First-principles data

With r²SCAN, we obtain for interstitial hydrogen in amorphous InGaZnO4 (q = +1, O–H group with O–In = 2.23, 2.28, 2.52 Å and H···O = 2.27 Å to the next O) (remark: a learned potential made the glass; this method's wavenumbers just missed their lab check) an O-H stretching vibration wavenumber without anharmonic correction of 3620 cm-1, an O-H bond length of 0.974 Å and a net Bader charge of H of 0.58 e.